crystal	symmetry	theory	remark	formation energy referenced to the Fm-3m phases of Ba2SbVO6 and Sr2SbVO6 [meV per atom]
BaSrSbVO6	F-43m, cubic	r2SCAN	doubtful: it includes the strain energy of another functional's geometry	8.001